Computed values

Task: estimate the HSE06 ΔSCF on r2SCAN geometries result for C on N's site next to O on N's site in wurtzite AlN (P63mc) (charge 0, atom: C with 4 Al at 1.88 to 1.90 Å, part of the defect) (remark: such values missed their lab check).
Answer: C 1s core-level binding energy shift relative to substitutional C on the N site in charge state -1 0.64 eV

Q: What does BEEF-vdW on rescaled rev-vdW-DF2 geometries give for Hf in place of one Al atom in the top plane of the Al/Sc-terminated Al3Sc(111) surface (remark: the same calculation in rev-vdW-DF2 missed its lab check on pure metals)?
A: The energy to replace one aluminum atom with hafnium using the elemental solids as reservoirs is 1.10 eV and the E_seg (vs. equivalent site 4.9 Å deep, negative when this site is preferred) is -0.10 eV.

Q: What does r2SCAN+rVV10 give for the etch step (*O)SiF3 + CHF3(g) → *OCHF2 + SiF4(g) (CHF3 breaking the last Si-O back bond; once the site has reacted with 2 HF) on α-cristobalite SiO2(101) with a surface fluorine density of 4.9 nm⁻² (lateral cell size: 1.63 nm²)?
A: The Si-F distance at the transition state (a bond that the reaction forms) is 1.61 Å, the O-C distance at the transition state (a bond that the reaction forms) is 2.53 Å, the scissile F–C bond length in the transition structure is 2.55 Å and the scissile Si–O bond length in the transition structure is 1.85 Å.

Task: estimate the rev-vdW-DF2 result for SiH2CH3(ads) → CH3(ads) + SiH2(ads) on Cu(111) (remark: this method missed its lab check).
Answer: intrinsic activation energy of the surface step, from the adsorbed reactant 1.33 eV

Q: What does r2SCAN+rVV10//rev-vdW-DF2 give for loss of hydrogen to the surface, cyclo[C(CHCH2)CHCHCHCH]* → cyclo[C(CCH2)CHCHCHCH]* + H*, on Ni-terminated δ-Ni2Si(100) (axes b < a < c) (remark: not checked against measurements)?
A: The energy of reaction with all species adsorbed separately is 0.88 eV.

Task: estimate the optB88-vdW//rev-vdW-DF2 result for HCN* → CH* + N* on Ru(10-11) (remark: the same calculation in rev-vdW-DF2 missed its lab check).
Answer: intrinsic activation energy of the surface step, from the adsorbed reactant 0.92 eV and apparent activation energy relative to the gas-phase reactant -1.38 eV

Task: estimate the rev-vdW-DF2//r2SCAN+rVV10 result for the reaction SiH3* + H* → SiH2* + H2(g) (elimination from an adsorbed fragment; the group's H leaves with the other site's H) at the two atoms of one dimer (Ge-SiH3 and Ge-H) on H-terminated Ge(001)-(2×1) except at the reaction site (2.56 nm² simulation cell) (remark: not checked against measurements; the path's product lies well above the lowest).
Answer: surface reaction energy excluding product desorption 2.12 eV

Q: What does r2SCAN+rVV10 give for the reaction Hf* + 4 Cl* + 2 HBr(g) → Hf vacancy + HfCl2Br2(g) + 2 HCl(g) at a top Hf atom (originally bonded to 4 O and 3 Cl) on chlorinated monoclinic HfO2(-111), with 9.2 Cl per nm² (1.31 nm² cell) (remark: this method missed its lab check on which materials etch; includes the strain of a crowded layer; may include a rearrangement of the surface)?
A: The net reaction energy per atom removed is 1.51 eV.

Q: What does rev-vdW-DF2 with spin-orbit coupling give for a 5-layer stack of BN in Ab Ca Ac Cb Bc stacking (stacking order: bottom → top, anions: uppercase) (remark: not checked against measurements)?
A: The average electrostatic potential at the atoms of layer 2 relative to those of layer 1 (layers numbered from the bottom) is -105.0 mV, the average electrostatic potential at the atoms of layer 3 relative to those of layer 2 (layers numbered from the bottom) is 1.4 mV, the average electrostatic potential at the atoms of layer 4 relative to those of layer 3 (layers numbered from the bottom) is 135.0 mV and the average electrostatic potential at the atoms of layer 5 relative to those of layer 4 (layers numbered from the bottom) is -24.3 mV.

Q: What does r2SCAN give for one added water molecule (whole or as two hydroxyls) in amorphous In-Ga oxide (In:Ga = 1:1) (at a site beside a void where it rests at charge 0 as two hydroxyls, with O bonded to In at 2.15 Å, Ga at 2.19 Å, In at 2.34 Å, and O bonded to In at 2.21 Å, In at 2.29 Å) (remark: a learned potential made the glass; not checked against measurements, and a related check on crystals missed; one site in one model)?
A: The relative energy of the two-OH form (intact molecule taken as zero) is -0.22 eV.

Task: estimate the TASK on r2SCAN geometries result for Si3Ge:Sb (P-4m2, 4.17% of Si sites, [Sb] = 1.5×10²¹ cm⁻³) (ordered alloy, periodic array of neutral dopants, site beside 2 Si and 2 Ge, at the undoped r2SCAN lattice, site symmetry mm2, no spin-orbit coupling) (remark: not checked against measurements; another form is close in energy, and other methods may prefer it).
Answer: energy of the conduction valley at 0.33 of the way from Γ to Z relative to the band edge (undoped host) 0.254 eV and change on doping in the energy of the conduction valley at 0.33 of the way from Γ to Z relative to the band edge -0.010 eV

Q: What does optB88-vdW//rev-vdW-DF2 give for the reaction cyclo[C(CH2)CHCHCHCH]* → cyclo[C(CH2)CCHCHCH]* + H* on Sc/Si-terminated ScSi(010) (axes c < a < b) (remark: the same calculation in rev-vdW-DF2 missed its lab check)?
A: The intrinsic activation energy of the surface step, from the adsorbed reactant is 1.62 eV and the apparent activation energy relative to the gas-phase reactant is -1.58 eV.

Q: What does LAK on r2SCAN geometries give for an In atom (bonded to 6 O at 2.12 to 2.42 Å) in amorphous In-Ga-Zn oxide (In:Ga:Zn = 3:1:2) (defect-free, quenched sample 6) (remark: such values missed their lab check, which had only other elements; a learned potential made the glass)?
A: The C_Q(¹¹⁵In) is -108 MHz.

Task: estimate the HISS result for V_O near the interfaces of a HfO2/SiO2 bilayer on Si(001) (0.3 Å into the Si from interface 1, the upper (001) face of Si against SiO2, total charge 0, reaction: among the atoms of Si-Si + HCl, a step that breaks Si-Si, Hf-Cl and O-H and forms Si-H, Si-Cl and Si-H) (remark: one path at one site in one model; an end point may not be fully relaxed; not checked against measurements).
Answer: IS energy referenced to the separated reactants, neutral site and gas-phase HCl -0.93 eV

Q: What does HSE06 give for Fe_Mo in 2H-MoS2 (P6_3/mmc, No. 194) (remark: a charge may not be stable; this method missed its lab check on levels)?
A: The photoluminescence linewidth at 300 K for recombination of a valence-band hole with the defect in charge state -1 is 0.23 eV.

Q: What does harmonic transition-state theory on r2SCAN+rVV10//rev-vdW-DF2 give for the formation of Mo(NH3)* and C6H6* from Mo(C6H6)(NH3)* on the Mo/N-terminated (001) facet of β-phase Mo2N (remark: the same calculation in rev-vdW-DF2 missed its lab check on barriers)?
A: The log10 of the reverse rate constant in s⁻¹ at 300 °C, per site at unit coverages is 1.7.

Task: estimate the harmonic transition-state theory on rev-vdW-DF2 result for the reaction Mo(N(CH3)2)* → Mo(CH3NCH2)* + H* on Si-terminated hexagonal MoSi2(10-11) (remark: this method missed its lab check on barriers; the surface itself rearranges; the barrier may be too low, as DFT didn't follow the whole path).
Answer: base-10 logarithm of the forward reaction rate constant in s⁻¹ at 200 °C 6.3, base-10 logarithm of the forward reaction rate constant in s⁻¹ at 300 °C 7.4, base-10 logarithm of the forward reaction rate constant in s⁻¹ at 400 °C 8.1 and log10 of the reverse rate constant in s⁻¹ at 300 °C, per site at unit coverages 8.9

Task: estimate the r2SCAN result for Si vacancy in CaSi (Cmcm).
Answer: Ω_rel (supercell size: 96 sites) 3.5 Å^3

Task: estimate the r2SCAN+rVV10 result for Al/Nb co-substituted Pca2₁ HfO2 (Al on 6.25% of cation sites, Nb on 6.25% of cation sites) (no applied stress, Hf28Al2Nb2O64 quasirandom supercell (one configuration), homogeneous reversal via polar-spacer layer interchange).
Answer: V/N_cation at the transition state 34.43 Å^3 and calculated electronic band gap (at the transition state) 3.85 eV

Q: What does HSE06 + Boltzmann transport with a constant mean free path give for YRh2Si (P6_3/mmc, No. 194) (r2SCAN-relaxed structure) (remark: the same calculation in r2SCAN missed its lab check; a component's sign depends on the scattering that is assumed; so anisotropic that a polycrystal's value can lie far from the mean)?
A: The ordinary Hall coefficient R_0 at 295 K in a weak field parallel to a (negative for electron-like carriers) is 2.45 ×10⁻¹⁰ m³/C, the ordinary Hall resistivity per unit field ρ_H/B at 295 K for weak B along c (negative for electron-like conduction) is 25.6 ×10⁻¹⁰ m³/C and the direction-averaged ordinary low-field Hall coefficient R_H at 295 K (negative for electrons) is 10.2 ×10⁻¹⁰ m³/C.

Q: What does PBEsol give for HfO2 in the tetragonal P42/nmc phase with 3.12% aluminum and 3.12% tantalum substitution on the cation sublattice (stress-free, Hf30AlTaO64 SQS supercell, one configuration) (remark: the same calculation in r2SCAN+rVV10 missed its lab check; the tetragonal cell is distorted, and is tetragonal only on average)?
A: The energy difference from the polar Pca2_1 phase, E − E(Pca2_1) is 50.0 meV per formula unit.

Task: estimate the scalar-relativistic ωB97M-V result for an isolated Nb⁰–Hf⁰ atom pair (lowest electronic state found, head-on collision, vs. center-of-mass energy) (remark: not checked against measurements).
Answer: minimum interatomic separation R_min in a collision at 300 eV 0.932 Å, minimum interatomic separation R_min in a collision at 1000 eV 0.699 Å and minimum interatomic separation R_min in a collision at 3000 eV 0.517 Å

Task: estimate the r2SCAN result for an O atom (bonded to 4 In; 2.82 Å from the defect) at interstitial H (charge +1; as a hydroxyl; nearest metals In at 2.7 Å, In at 2.8 Å, In at 2.8 Å, Ga at 3.0 Å and In at 3.2 Å) in a-InGaO (In:Ga = 3:1) (remark: not checked against measurements; a learned potential made the glass; includes a lasting rearrangement of the glass; without the cell's charged background, about 0.2 eV higher per unit of positive charge; with the core hole its sign may differ).
Answer: initial-state ΔBE(O 1s) vs. the O mean in the defect-free film -0.17 eV and initial-state O 1s core-level shift (CLS) from the same atom's binding energy in the pristine structure -0.10 eV

Q: What does CCSD(T)//ωB97X-D3(BJ) give for the electron-induced heterolytic cleavage CHFBrI → CHFI⁺ + Br⁻ in the gas phase (remark: not checked against measurements)?
A: The minimum energy thermochemically required for the reaction at 0 K is 7.52 eV.